First-principles data

Within ωB97X-D3(BJ), gaseous MoCl2(CO)3⁺ (doublet, cation of: tricarbonyldichloromolybdenum) is found to have a molybdenum–chlorine distance (centre to ligand) of 2.215 Å, a minimum Mo–C distance between central atom and ligand of 2.098 Å, a center-to-ligand d_max(Mo–C) of 2.151 Å, a minimum bond angle θ(C–Mo–C) of 93 degrees, a widest C–Mo–C angle of 174 degrees and a smallest angle between Mo–C and Mo–Cl bonds at the same Mo atom of 89 degrees.